* a free-standing (11-20) film of 6 cation layers cut from α (corundum, R-3c) Al2O3, indexed on a 4.8 × 4.8 × 13.0 Å cell, with 4 H2O taken up on each face per 36 Å² cell: LDA on r2SCAN+rVV10 geometries (remark: not checked against measurements) total energy referenced to the bulk alpha phase (corundum structure, R-3c) and isolated H<sub>2</sub>O molecules (T = 0 K) -201.5 meV per cation